[revPBE] calcium hafnium tin oxide (Ca2HfSnO6) (space group Fm-3m), in the unit cell of Sr2HfSnO6: calculated bandgap energy = 3.70 eV
[DFT (PBE)] Au-Cu-Sn compound AuCuSn8 (space group C222), under uniaxial strain of -0.5% in the [010] direction: calculated bandgap energy = 0.00 eV
[PW91] wurtzite ZnSe (space group P63mc): lowest optical phonon frequency at Γ (imaginary shown as negative) = 58.89 1/cm
[SevenNet-l3i5 (machine-learned potential)] Y4SbO4Cl (space group C2/m): lowest optical phonon frequency at Γ (imaginary shown as negative) = -37.22 1/cm
[PW91] MgGeN2 (space group P3m1): V/N = 12.6 A^3/atom
[DFT (PBEsol)] hafnium cobalt germanide (HfCo6Ge6) (space group P6/mmm): electronic density of states near the Fermi level (within about 0.4 eV) = 0.704 states/eV per atom
[DFT (r2SCAN)] molybdenum tungsten nitride (Mo2WN3) (space group P-6m2), in the unit cell of Mo2CrN3: electronic density of states near the Fermi level (within about 0.2 eV) = 0.475 states/eV per atom
[DFT (PBE)] LaCuOTe (space group P4/nmm): hole effective mass (harmonic mean over directions) = 0.447 m_0
[DFT (PBEsol)] lutetium scandium aluminum oxide (Lu2ScAlO6) (space group R-3), R-3-type order, 73% pairs of dissimilar atoms: V/N = 11.2 A^3/atom
[PBE0@PBE] MgGeO2 (space group P4mm): calculated bandgap energy = 3.00 eV
[GW (G0W0 from PBE)] cubic NaTaO3 (space group Pm-3m): calculated bandgap energy = 3.45 eV [measured: NaTaO3 (perovskite): band gap 4.0 eV (approximate value)]
[DFT (PBE)] Ho2Co6As5 (space group I4/mmm): E_f = -0.55 eV/atom
[revPBE] yttrium scandium indium nitride (YSc4In3N8) (space group Pm), +1% equibiaxial strain in (001): effective mass of electrons = 0.38 m_0
[DFT (r2SCAN)] bismuth ruthenium aluminum oxide (BiRu2AlO6) (space group R3): V/N = 11.3 A^3/atom
[rVV10] hafnium platinum sulfide (HfPtS4) (space group P2/m): calculated bandgap energy = 0.68 eV
[SevenNet-0 (machine-learned potential)] half-Heusler ScNiBi (space group F-43m), -2.4% equibiaxial strain in (001): lowest optical phonon frequency at Γ (imaginary shown as negative) = 134.4 1/cm
[DFT (PBEsol)] TlGaPAs (space group Pmm2), under uniaxial strain of +2% in the [001] direction: calculated bandgap energy = 0.00 eV
[PBE+U] gadolinium manganese oxide (Gd2Mn2O5) (space group Pbam): maximum atom-resolved spin moment = 6.830 Bohr magnetons
[MACE-MPA-0+D3(BJ) (machine-learned potential)] CsTlBrF2 (space group Imm2), under uniaxial strain of +2% in the [001] direction: V/N = 28.1 A^3/atom
[DFT (PBEsol)] KLiH2S2 (space group P-4m2), P = 12 GPa: ΔV/V0 = -31.07 %
[DFT (PBEsol)] Cd3Zn2S3Se2 (space group R3m): V/N = 23.8 A^3/atom
[DFT (PBEsol)] Fe-Ni compound Fe4Ni (space group Fmmm): lattice parameter a = 2.836 Å, lattice parameter b = 3.904 Å, c-axis lattice parameter = 19.57 Å, mass density = 8.647 g/cc, mean nearest-neighbor separation = 2.409 Å, smallest first-neighbour distance of nickel = 2.407 Å
[DFT (PBEsol)] zirconium vanadium telluride (ZrVTe8) (space group P422), under uniaxial strain of +1% in the [110] direction: V/N = 28.7 A^3/atom
[PBE+D3(BJ)] AlB3N4 (space group P-6m2), P = 8 GPa: V/N = 8.8 A^3/atom
[DFT-LDA] NbMo5 (space group Cmmm), +1% biaxial strain in the (001) plane: electronic density of states near the Fermi level (within about 0.2 eV) = 0.546 states/eV per atom
[DFT (PBE)] hafnium zirconium titanium nitride (HfZr3Ti2N6) (space group Amm2), -3% equibiaxial strain in (001): calculated bandgap energy = 0.00 eV
[GFN1-xTB (tight binding)] Ge5Si (space group Imm2), -0.5% equibiaxial strain in (001): V/N = 23.8 A^3/atom
[HSE06+D3(BJ)] hafnium zirconium oxide (HfZrO4) (space group P-421m): calculated minimum direct band gap = 5.488 eV
[SCAN] tin hafnium oxide (SnHf3O8) (space group P3m1): effective mass of electrons = 1.00 m_0
[DFT-LDA] GeAs2S2Te2 (space group Imm2), P = 3 GPa: V/N = 22.3 A^3/atom
[hybrid DFT (HSE06)] CuPt-ordered InGaAs2, +0.5% equibiaxial strain in (0001): calculated minimum direct band gap = 0.202 eV [measured: Ga0.5In0.5As (alloy, F-43m): band gap 0.72 eV (polycrystal, 300 K, direct, n = 5e16 to 2.5e18 cm-3, photoconductivity)]
[DFT (PBEsol)] AgSbS2 (space group R3m) (remark: doubtful): effective mass of electrons = 0.72 m_0